First-principles data

Q: What does rVV10 give for a sheet of BiSbSe2Te?
A: The formation energy is -0.15 eV per atom.